Simulation summary

## alpha-alumina (space group R-3c, no. 167), ruthenium at an interstitial site, in its lowest form at each charge
DD-r2SCAN results
remark: the supercell may bias an open shell's anisotropy; not checked against measurements
strain derivative of the defect formation energy, dE_f/dε, for biaxial tension in the (001) plane, q = +1, E_F at the VBM: -277 meV/%
strain derivative of the defect formation energy for uniaxial stress along [100] (tensile strain positive), charge state +1, E_F at the VBM, minimum over defect orientations: -121 meV/%
formation energy change per unit tensile strain under [100] uniaxial stress, highest value over orientations, q = +1, E_F at the valence band maximum: -80 meV/%